Computed values

[PBEsol] In3Ga3NP4As (P1): volume = 21.2 Å³ per atom